Computed values

| crystal | space group | system | method | remark | result |
|---|---|---|---|---|---|
| underdense amorphous InGaZnO4 of density 5.24 g/cm³ | - | Zn atom (bonded to 4 O at 1.88 to 2.13 Å), melt-quench model no. 3, without defects | HSE06 on r2SCAN geometries | such values missed their lab check; a learned potential made the glass | QCC C_Q for Zn-67 -26.2 MHz |
| Cl-loss channel forming YCl2(C2H4)⁻ in DEA to gaseous YCl3(C2H4) | - | - | r2SCAN-D4//ωB97X-D3(BJ) | not checked against measurements | thermodynamic threshold energy at 0 K 3.00 eV |
| amorphous Si3N4 with 4.3 NH2 and 4.3 NH per nm² | - | reaction N-H* + Ru(tmm)(CO)3 → N-Ru(CO)3(tmm·H)* (Ru(tmm)(CO)3 = tricarbonyl(trimethylenemethane)ruthenium) at a full inhibitor layer of benzoic acid (bound by PhCOOH + NH2* → C7H5O2* + NH3; 4.3 per nm²), less one molecule per cell,, 1.16 nm² cell | HSE06-D3(BJ)//r2SCAN+rVV10 | not checked against measurements; from a constrained structure, not a true saddle; its edge-sharing tetrahedra may be unusually reactive; one patch of a glass that a learned potential made; the slab has a lower form; the true top may be higher | ΔE‡ relative to the separated reactants 2.43 eV; transition-state energy relative to the adsorbed state 3.04 eV; ΔE‡ shift of the TS level by the inhibitor (inhibited − uninhibited, best site on each) 2.08 eV |
| hydrogenated amorphous silicon carbide (SiC:H) with 42% H (modelled as Si40C44H60) | - | reaction Si-Si + H2 → Si-H + H-Si of one molecule with one Si-Si bond, at one 2.29 Å bond picked for a low transition state, with the attacked Si bonded to 2 C and 2 Si, and the leaving Si to 1 H, 2 C and 1 Si at angles of 94°, 107° and 116° to the bond | r2SCAN on r2SCAN+rVV10 geometries | barely checked against measurements; the glass is a bond-switching model; other bonds change too; probably about 0.2 eV too low, to judge by coupled cluster on molecules | reaction barrier measured from the free molecule and the empty glass 1.65 eV; E_act with respect to the molecule's most favorable state next to the bond 1.43 eV |
| aqueous reaction HF + Si(OH)3(OSi(OH)(OSi(OH)3)2) → Si(OH)4 + Si(OH)3(OSiF(OH)(OSi(OH)3)) | - | undissociated species, c = 1 mol/L, pure H2O as implicit solvent only | ωB97M-V/C-PCM//B3LYP-D4 | checked against only a few measurements | free energy of reaction ΔGr (T = 25 °C) -14.5 kJ mol⁻¹ |
| substrate-free ZrO2 film 6 cation layers thick, cut parallel to the (001) plane of the monoclinic P21/c crystal | - | 1 HCl adsorbed on each surface per 27 Å² cell | r2SCAN+rVV10 | not checked against measurements; sensitive to the arrangement of H | average Bader charge on the cations of cation plane 1, counting from the surface of higher vacuum energy 2.63 e; average Bader charge on the cations of cation plane 2, counting from the surface of higher vacuum energy 2.67 e; average Bader charge on the cations of cation plane 3, counting from the surface of higher vacuum energy 2.67 e; average Bader charge on the cations of cation plane 4, counting from the surface of higher vacuum energy 2.67 e; average Bader charge on the cations of cation plane 5, counting from the surface of higher vacuum energy 2.67 e; average Bader charge on the cations of cation plane 6, counting from the surface of higher vacuum energy 2.63 e |
| a single Mo adatom on Mo(110) with Zn in a quarter of its top layer | - | - | transition-state theory on RPBE with r2SCAN+rVV10's prefactor | not checked against measurements; the added element's arrangement is assumed; the prefactor is assumed, and may be tenfold off | exchange frequency per pathway with a surface atom at 25 °C 2.2e-06 s⁻¹; exchange frequency per pathway with a surface atom at 100 °C 0.010 s⁻¹; exchange frequency per pathway with a surface atom at 250 °C 150 s⁻¹; exchange frequency per pathway with a surface atom at 400 °C 31000 s⁻¹ |
| ZnF2 in its bulk form | P42/mnm | etch reaction ZnF2(s) + Hhfac(g) → ZnF(hfac)(g) + HF(g) | rev-vdW-DF2//r2SCAN+rVV10 | only r2SCAN+rVV10 has a lab check's verdict | ΔE_overall per atom removed 1.81 eV |
| amorphous In-Zn mixed oxide with a molar In-to-Zn ratio of 5:1 | - | In atom (bonded to 3 O and 1 H; to 5 O without the defect; 1.79 Å from the defect) at an O vacancy holding one H (charge +1; as H on metal; the missing O was bonded to 1 In and 2 Zn; nearest metals In at 1.8 Å, Zn at 2.1 Å, Zn at 2.7 Å, In at 3.6 Å and In at 3.6 Å) | HSE06 on r2SCAN geometries | such values missed their lab check, which had only other elements; a learned potential made the glass | C_Q (e²qQ/h) of ¹¹⁵In 232 MHz |
| clean (10-10) surface of GaN | - | reaction AsH3(g) → AsH2* + H* (dissociative adsorption; AsH2 goes to the Ga atom and H to the N atom) at two bonded surface atoms (bare Ga and bare N), surface cell area 1.32 nm² | r2SCAN+rVV10 | - | d_As-Ga (new bond, final state) 2.42 Å; d_H-N (new bond, final state) 1.02 Å |
| cubic BaAl2 | Fd-3m | crystal structure from r2SCAN | r2SCAN+SOC + Boltzmann transport with a constant mean free path | the same calculation in r2SCAN missed its lab check; the mean Hall coefficient's sign depends on the scattering that is assumed | ordinary low-field Hall coefficient RH at 295 K (negative for electrons) 4.11 ×10⁻¹⁰ m³/C |
| 4H-SiC | P63mc | Se dopant on a C site, 4H polytype, C(h) site, q = 0 | HSE06 hybrid DFT | from a small supercell, whose images affect the defect strongly | on-site force constant of Se along the softest direction 16.4 eV/Å²; on-site force constant of Se along the intermediate principal axis 22.5 eV/Å²; on-site spring constant k_max of selenium in the direction of greatest stiffness 22.5 eV/Å² |
| a-HfO2 with an OH site density of 6.7 sites/nm² | - | reaction O-H* + TiCl4 → O-TiCl3* + HCl, supercell area 1.19 nm², p_gas = 10 Pa | transition-state theory on HSE06-D3(BJ)//r2SCAN+rVV10 | r2SCAN+rVV10 missed its lab check on sticking probabilities; includes a surface proton's move; one patch of a glass that a learned potential made; the adsorbed molecule has a nearly broken bond | Arrhenius parameter Ea for the rate constant from the adsorbed state at 250 °C 0.76 eV; log10[k(250 °C)/s⁻¹] for the adsorbed precursor state reacting 5.5 |
| Al(Me-amd)(CH3)2* dissociation into Al(Me-amd)(CH3)* and CH3* on Al/Rh-terminated RhAl(110) | - | Me-amd: N,N'-dimethylacetamidinate | harmonic transition-state theory on RPBE//rev-vdW-DF2 | - | base-10 logarithm of the per-site reverse rate constant in s⁻¹ at 300 °C and unit coverages 4.6; log10 of the reactive sticking coefficient at 300 °C -13.1 |
| wurtzite AlN with Zn on 2.08% of the cation sites and O on 2.08% of the anion sites | - | zero stress, one Al47ZnN47O special quasirandom structure (SQS) | HSE06 hybrid DFT | the same calculation in r2SCAN+rVV10 missed its lab check | electromechanical coupling factor kt² 7.0 % |
| Ge-doped monoclinic ZrO2 (P21/c) with 6.25% of cation sites substituted | - | in-plane lattice fixed to the polar phase's (001) plane at -1% biaxial strain, most stable orientation of this phase, one Zr30Ge2O64 special quasirandom structure | HSE06 on r2SCAN+rVV10 geometries | not checked against measurements | energy relative to the polar orthorhombic Pca2_1 film -39.0 meV per formula unit |
| Si(111) slab with every first-layer Si singly terminated by H | - | Cl atom (in Cl2HMoO2; bonded to Mo; one of 2 alike) of reacted MoO2Cl2 (split into Cl2MoO (on H and Si) and O (on Si)), surface coverage 0.87 nm⁻² | PBEsol ΔSCF on r2SCAN+rVV10 geometries | not checked against measurements; other products may be lower | Cl 2p3/2 XPS chemical shift referenced to the Cl atom bonded to Mo in the free MoO2Cl2 molecule -4.22 eV |
| adsorbate-free W (110) facet | - | surface W atom (bonded to 10 W, and to F of the adsorbate; 0.1 Å above the adsorbate-free surface's top heavy atom; one of 3 alike) beside intact adsorbed HfF4, surface coverage 0.88 nm⁻² | r2SCAN ΔSCF on r2SCAN+rVV10 geometries | its lab check passed, but had no case like this | W 4f7/2 core-level binding energy relative to EF (calibrated against one experimental peak) 31.51 eV; XPS chemical shift of W 4f7/2 from the substrate component 0.12 eV; W 4f7/2 XPS shift due to initial-state effects, measured from the substrate's own peak 0.29 eV; ΔBE_final(W 4f7/2) vs. substrate peak -0.17 eV |
| nitrogen-on-oxygen substitutional defect in In2O3 (amorphous) | - | In–O bond distances of 2.09, 2.14 and 2.17 Å at this oxygen site before the defect is introduced | DD-PBE0 | a learned potential made the glass; not checked against measurements, and a related check on crystals missed; a single hole may be bound too weakly; one site in one model | (+1/0) level's depth below the conduction band minimum 0.03 eV; (0/-1) level's depth below the conduction band minimum 0.23 eV; (+1/0) level relative to the valence band maximum 2.58 eV; (0/-1) level relative to the valence band maximum 2.37 eV |
| gaseous Al(NH3) | - | name: amminealuminium | binary-encounter-Bethe (BEB) theory on Hartree-Fock orbitals with an ωB97M-V threshold | not checked against measurements; a structure keeps a stray imaginary mode | peak total electron-impact ionisation cross-section 9.45 Å²; electron ionization (EI) cross-section peak energy 40 eV |
| amorphous In-Zn mixed oxide with a molar In-to-Zn ratio of 1:5 | - | O atom (bonded to 1 In and 3 Zn; 2.52 Å from the defect) at an O vacancy holding two H (charge 0; as two H on metals; the missing O was bonded to 3 In; nearest metals In at 2.0 Å, In at 2.3 Å, In at 2.8 Å, Zn at 3.5 Å and Zn at 3.6 Å) | r2SCAN meta-GGA | not checked against measurements; a learned potential made the glass; with the core hole its sign may differ | initial-state O 1s core-level binding energy shift relative to the O average in the defect-free film 0.11 eV; O 1s binding energy shift in the initial-state approximation, relative to the same atom without the defect -0.29 eV |
| a-InGaZnO (In:Ga:Zn = 3:1:2) | - | Ga atom (bonded to 4 O; 3.42 Å from the defect) at an O vacancy holding two H (charge +2; as one H on metal and a hydroxyl; the missing O was bonded to 4 In; nearest metals In at 2.0 Å, In at 2.2 Å, In at 2.3 Å, In at 2.5 Å and Ga at 3.5 Å) | LAK on r2SCAN geometries | such values missed their lab check; a learned potential made the glass; includes a lasting rearrangement of the glass | ⁷¹Ga quadrupole coupling constant (C_Q) 26.2 MHz |
| the reaction cyclo[CH(SiH3)CHCHCHCH]* → cyclo[CH(SiH2)CHCHCHCH]* + H* on Co/Si-terminated CoSi(100) | - | - | rev-vdW-DF2 | not checked against measurements | surface reaction energy ΔE, each adsorbate in its own cell -0.72 eV |
| gaseous SnCl3(O2CH) | - | name: trichloro(formato)tin | ωB97X-D3(BJ) | - | ZPE correction 0.764 eV; ω_min (harmonic) 65 cm⁻¹; maximum harmonic vibrational wavenumber 3149 cm⁻¹ |
| HfO2 (polar orthorhombic, Pca2_1) with Y on 6.25% of cation sites and O-site vacancies of which 1.56% of O sites are compensating and 3.12% uncompensated | - | zero stress, one Hf30Y2O61 special quasirandom structure (SQS) | DFT-LDA | not checked against measurements; an electronic state is unsure | average low-frequency dielectric constant at constant strain 21.3; mean electronic dielectric constant 5.57; clamped static relative permittivity along a (long axis) 19.4; static dielectric constant along b at fixed strain 22.8; static k value along the polar c axis at fixed strain 21.8 |
| the gas-phase reaction WCl5 + Si(NH2)4 → W(NH2)Cl4 + SiCl(NH2)3 | - | second reactant: a molecular model of an amino group; surface modeled: silicon nitride | transition-state theory with Eckart tunneling on ωB97M-V//ωB97X-D3(BJ) | not checked against measurements; another of the model's groups binds in the highest saddle, which may lie too low; overstated, as the saddle lies below the reactants; strong spin-orbit coupling is left out | log10 of the bimolecular rate constant in cm³/(molecule·s) at 100 °C (high-pressure limit) -13.1; log10 of the bimolecular rate constant in cm³/(molecule·s) at 200 °C (high-pressure limit) -13.8; log10 of the bimolecular rate constant in cm³/(molecule·s) at 300 °C (high-pressure limit) -14.3; log10 of the bimolecular rate constant in cm³/(molecule·s) at 400 °C (high-pressure limit) -14.6 |
| gas-phase reaction Lu(OEt)3 → Lu(OH)(OEt)2 + C2H4 | - | - | transition-state theory on ωB97M(2)//PBE0-D3(BJ) | not checked against measurements | decadic logarithm of k∞ in s⁻¹ at a temperature of 200 °C -17.6; decadic logarithm of k∞ in s⁻¹ at a temperature of 300 °C -12.1; decadic logarithm of k∞ in s⁻¹ at a temperature of 400 °C -8.3 |
| thermal ALD of RhSi on Si-terminated MnP-type RhSi(011) (axes b < a < c) from [RhCl(CO)2]2, then SiH3Cl | - | doses: 10 Pa for 2 s then 100 Pa for 10 s, with 5 s purges | a mean-field microkinetic model on rev-vdW-DF2 (worse than guessing on published processes) | this model missed its lab check; growth from the precursor alone may be false; the model has no sink for the precursor's carbon, so any that stays limits growth; some by-products' volatility is assumed; saturation is unsure, as dense layers rebuild the surface; no growth of RhSi, with solid SiC favoured; that may be false, as this functional puts deposition too far uphill | net growth per cycle (GPC) of Rh at 100 °C 0.00 atoms/nm²; net growth per cycle (GPC) of Si at 100 °C 0.00 atoms/nm² |
| hydroxylated α-Al2O3(0001) slab bearing 15.3 bridging OH per square nanometer of surface | - | band of the O-H stretch of OH bonded to two Al (the lower in wavenumber of 2 such; one mode per cell) at the reacting site before the step O-H* + MoCl5 → O-MoCl4* + HCl, 1.4 nm² supercell | GGA-PBEsol | not checked against measurements; rough, from few k-points | absolute IR intensity A per cell (E ∥ surface, both directions summed) 26 km/mol |
| the reaction CH2NH2* → CH2* + NH2* on N-terminated ε-TaN(10-11) | - | - | rev-vdW-DF2 | - | TS C···N distance (bond cleavage) 2.05 Å; ν‡ (magnitude of the imaginary frequency, fixed slab) 446 cm⁻¹; q_Bader(ads) at the TS -0.76 e; zero-point energy contribution to the forward activation barrier -0.15 eV |
| wurtzite-structure AlN with 33.3% of its cation sites occupied by Lu | - | (0001) thin film under -2% biaxial strain, one quasirandom Al32Lu16N48 supercell | r2SCAN+rVV10 | - | volume per cation site 23.81 Å³; axial ratio 1.609; mean wurtzite u value 0.3829; in-plane film stress, averaged over the two in-plane directions (tensile > 0) -5.9 GPa |
| wurtzite-structure Al0.75Sc0.25N with 8.33% of its cation sites occupied by Y | - | (0001) thin film under +3% biaxial strain, one quasirandom Al32Sc12Y4N48 supercell | GGA-PBEsol | not checked against measurements | basal-plane static dielectric constant at fixed strain 10.77; ε∥(0) for E ∥ c at fixed strain 17.52 |